{"formula": "amorphous SiO2 with 4.1 OH per nm²", "case": "band of the Si-H stretch of SiH3 bonded to O (the higher in wavenumber of 2 such; 2 modes per cell) at the reacting site after the step O-H* + SiH3(NiPr2) → O-SiH3* + HNiPr2, 1.5 nm² cell", "xc": "r2SCAN+rVV10", "remark": "one small patch, and a learned potential made the glass; the product may have lower forms", "⟨d⟩ of the stretching bonds [Å]": 1.477, "Cartesian interatomic force constant along the bond [eV/Å²]": 17.3}
{"formula": "amorphous Al2O3 with 7.2 OH per nm²", "case": "band of the O-H stretch of OH bonded to two Al (the 3rd highest in wavenumber of 3 such; one mode per cell), 1.1 nm² cell", "xc": "rev-vdW-DF2", "remark": "one small patch, and a learned potential made the glass", "⟨d⟩ of the stretching bonds [Å]": 0.989}
{"formula": "NH2/NH-terminated β-Si3N4(0001) (6.0 NH2 nm⁻², 6.0 NH nm⁻²)", "case": "band of the C-H stretch of CH3 bonded to N (the higher in wavenumber of 2 such; 2 modes per cell) at the reacting site after the step N-H* + SiMe2(NMe2)2 → N-SiMe2(NMe2)* + HNMe2, simulation cell of 1.5 nm²", "xc": "r2SCAN+rVV10", "remark": "the product may have lower forms", "⟨d⟩ of the stretching bonds [Å]": 1.099, "Cartesian interatomic force constant along the bond [eV/Å²]": 27.8}
{"formula": "Si(100)-(2×1), with one H on each dimer atom", "case": "band of the antisymmetric C-H stretch of CH3 bonded to N (the higher in wavenumber of 2 such; 3 modes per cell) at the reacting site after the step Si-H* + HfCp(NMe2)3 → Si-Hf(C5H5)(NMe2)2* + HNMe2, 1.2 nm² cell", "xc": "PBEsol", "remark": "the product may have lower forms", "⟨d⟩ of the stretching bonds [Å]": 1.105}
{"formula": "Ge(100)-(2×1):H,OH (one of each per dimer, OH at the same end of every dimer in a row)", "case": "band of the Ge-O stretch of OH bonded to Ge (3 modes per cell) at the reacting site before the step O-H* + SiMe3(NMe2) → O-SiMe3* + HNMe2, simulation cell of 1.3 nm²", "xc": "r2SCAN+rVV10", "⟨d⟩ of the stretching bonds [Å]": 1.805, "Cartesian interatomic force constant along the bond [eV/Å²]": 18.7}